Compound, Method, Remark, Result
pseudomorphic Os on bare TiN(100), RPBE, the same calculation in r2SCAN+rVV10 missed its lab check on wetting, "energy per atom to add monolayer 1 from the unstrained bulk metal (negative if it wets) 2.27 eV; energy per atom to add monolayer 2 from the unstrained bulk metal -0.16 eV; energy per atom to add monolayer 3 from the unstrained bulk metal 0.74 eV; change in surface energy from the first monolayer, against the bulk metal 4.08 J/m²; binding energy per atom of the first monolayer against free atoms (positive if bound) 5.32 eV"
"pseudomorphic Ru/WC(0001) with a clean, W-terminated substrate", r2SCAN+rVV10, this method missed its lab check on wetting, "energy per atom to add monolayer 1 from the unstrained bulk metal (negative if it wets) -0.36 eV; energy per atom to add monolayer 2 from the unstrained bulk metal 0.66 eV; energy per atom to add monolayer 3 from the unstrained bulk metal 0.21 eV; change in surface energy from the first monolayer, against the bulk metal -0.79 J/m²; binding energy per atom of the first monolayer against free atoms (positive if bound) 7.03 eV"
Ni grown pseudomorphically on fcc Co(111), DFT-PBEsol, the same calculation in r2SCAN+rVV10 missed its lab check on wetting, "energy per atom to add monolayer 1 from the unstrained bulk metal (negative if it wets) -0.12 eV; energy per atom to add monolayer 2 from the unstrained bulk metal 0.02 eV; energy per atom to add monolayer 3 from the unstrained bulk metal 0.01 eV; change in surface energy from the first monolayer, against the bulk metal -0.36 J/m²; binding energy per atom of the first monolayer against free atoms (positive if bound) 5.57 eV; energy per atom to bury the first monolayer under the substrate's top layer 0.16 eV"
Pd on Os(0001) in pseudomorphic registry, DFT-PBEsol, the same calculation in r2SCAN+rVV10 missed its lab check on wetting, "energy per atom to add monolayer 1 from the unstrained bulk metal (negative if it wets) -0.59 eV; energy per atom to add monolayer 2 from the unstrained bulk metal -0.05 eV; energy per atom to add monolayer 3 from the unstrained bulk metal 0.06 eV; change in surface energy from the first monolayer, against the bulk metal -1.46 J/m²; binding energy per atom of the first monolayer against free atoms (positive if bound) 5.03 eV; energy per atom to bury the first monolayer under the substrate's top layer 1.21 eV"
Cu grown pseudomorphically on fcc Co(100), r2SCAN+rVV10, this method missed its lab check on wetting, "energy per atom to add monolayer 1 from the unstrained bulk metal (negative if it wets) -0.08 eV; energy per atom to add monolayer 2 from the unstrained bulk metal -0.01 eV; energy per atom to add monolayer 3 from the unstrained bulk metal -0.02 eV; change in surface energy from the first monolayer, against the bulk metal -0.20 J/m²; binding energy per atom of the first monolayer against free atoms (positive if bound) 4.21 eV; energy per atom to bury the first monolayer under the substrate's top layer 0.49 eV"
Co on Zn(0001) in pseudomorphic registry, r2SCAN+rVV10, "this method missed its lab check on wetting; the reference is hcp Co, though this method puts fcc lower", "energy per atom to add monolayer 1 from the unstrained bulk metal (negative if it wets) 0.89 eV; energy per atom to add monolayer 2 from the unstrained bulk metal -0.08 eV; energy per atom to add monolayer 3 from the unstrained bulk metal 0.07 eV; change in surface energy from the first monolayer, against the bulk metal 2.46 J/m²"
Ti on Ir(100) in pseudomorphic registry, rev-vdW-DF2, the same calculation in r2SCAN+rVV10 missed its lab check on wetting, "energy per atom to add monolayer 1 from the unstrained bulk metal (negative if it wets) -1.07 eV; energy per atom to add monolayer 2 from the unstrained bulk metal -0.06 eV; energy per atom to add monolayer 3 from the unstrained bulk metal 0.00 eV; change in surface energy from the first monolayer, against the bulk metal -2.30 J/m²; binding energy per atom of the first monolayer against free atoms (positive if bound) 6.45 eV; energy per atom to bury the first monolayer under the substrate's top layer -0.92 eV"
pseudomorphic Pt on Pd(111), RPBE, the same calculation in r2SCAN+rVV10 missed its lab check on wetting; the program warned about an electronic state; the slab's magnetism may be an artefact, "energy per atom to add monolayer 1 from the unstrained bulk metal (negative if it wets) 0.00 eV; energy per atom to add monolayer 2 from the unstrained bulk metal 0.05 eV; energy per atom to add monolayer 3 from the unstrained bulk metal -0.01 eV; change in surface energy from the first monolayer, against the bulk metal 0.00 J/m²; binding energy per atom of the first monolayer against free atoms (positive if bound) 4.83 eV; energy per atom to bury the first monolayer under the substrate's top layer -0.02 eV"
Pd on Au(111) in pseudomorphic registry, r2SCAN+rVV10, this method missed its lab check on wetting; this method wrongly makes the bulk metal magnetic, "energy per atom to add monolayer 1 from the unstrained bulk metal (negative if it wets) 0.25 eV; energy per atom to add monolayer 2 from the unstrained bulk metal 0.13 eV; energy per atom to add monolayer 3 from the unstrained bulk metal 0.02 eV; change in surface energy from the first monolayer, against the bulk metal 0.54 J/m²"
Co on Nb(110) in pseudomorphic registry, rev-vdW-DF2, the same calculation in r2SCAN+rVV10 missed its lab check on wetting, "energy per atom to add monolayer 1 from the unstrained bulk metal (negative if it wets) 0.23 eV; energy per atom to add monolayer 2 from the unstrained bulk metal 0.50 eV; energy per atom to add monolayer 3 from the unstrained bulk metal 0.45 eV; change in surface energy from the first monolayer, against the bulk metal 0.48 J/m²; binding energy per atom of the first monolayer against free atoms (positive if bound) 4.94 eV; energy per atom to bury the first monolayer under the substrate's top layer 0.08 eV"
Ag on Au(111) in pseudomorphic registry, RPBE, the same calculation in r2SCAN+rVV10 missed its lab check on wetting, "energy per atom to add monolayer 1 from the unstrained bulk metal (negative if it wets) -0.01 eV; energy per atom to add monolayer 2 from the unstrained bulk metal -0.02 eV; energy per atom to add monolayer 3 from the unstrained bulk metal 0.00 eV; change in surface energy from the first monolayer, against the bulk metal -0.03 J/m²; binding energy per atom of the first monolayer against free atoms (positive if bound) 2.03 eV; energy per atom to bury the first monolayer under the substrate's top layer -0.14 eV"
pseudomorphic Fe on Rh(111), rev-vdW-DF2, the same calculation in r2SCAN+rVV10 missed its lab check on wetting, "energy per atom to add monolayer 1 from the unstrained bulk metal (negative if it wets) 0.18 eV; change in surface energy from the first monolayer, against the bulk metal 0.47 J/m²; binding energy per atom of the first monolayer against free atoms (positive if bound) 4.85 eV; energy per atom to bury the first monolayer under the substrate's top layer -0.36 eV"
"pseudomorphic Zn on TiN(111), with a full layer of O in the places of the next N", RPBE, the same calculation in r2SCAN+rVV10 missed its lab check on wetting; an idealized termination, "energy per atom to add monolayer 1 from the unstrained bulk metal (negative if it wets) 0.29 eV; energy per atom to add monolayer 2 from the unstrained bulk metal 0.13 eV; energy per atom to add monolayer 3 from the unstrained bulk metal 0.08 eV; change in surface energy from the first monolayer, against the bulk metal 0.60 J/m²; binding energy per atom of the first monolayer against free atoms (positive if bound) 0.45 eV"
pseudomorphic Pd on 1L-WSe2, r2SCAN+rVV10, this method missed its lab check on wetting; this method wrongly makes the bulk metal magnetic, "energy per atom to add monolayer 1 from the unstrained bulk metal (negative if it wets) 1.65 eV; energy per atom to add monolayer 2 from the unstrained bulk metal 0.53 eV; energy per atom to add monolayer 3 from the unstrained bulk metal 0.33 eV; change in surface energy from the first monolayer, against the bulk metal 2.81 J/m²"
Pt on Ta(110) in pseudomorphic registry, rev-vdW-DF2, the same calculation in r2SCAN+rVV10 missed its lab check on wetting, "energy per atom to add monolayer 1 from the unstrained bulk metal (negative if it wets) -1.24 eV; energy per atom to add monolayer 2 from the unstrained bulk metal 0.36 eV; energy per atom to add monolayer 3 from the unstrained bulk metal 0.21 eV; change in surface energy from the first monolayer, against the bulk metal -2.59 J/m²; energy per atom to bury the first monolayer under the substrate's top layer 0.64 eV"
pseudomorphically strained Hf thin film on an adsorbate-free TaC(100) substrate, DFT-PBEsol, the same calculation in r2SCAN+rVV10 missed its lab check on wetting, "energy per atom to add monolayer 1 from the unstrained bulk metal (negative if it wets) -0.11 eV; energy per atom to add monolayer 2 from the unstrained bulk metal -0.16 eV; energy per atom to add monolayer 3 from the unstrained bulk metal 0.05 eV; change in surface energy from the first monolayer, against the bulk metal -0.18 J/m²; binding energy per atom of the first monolayer against free atoms (positive if bound) 7.17 eV"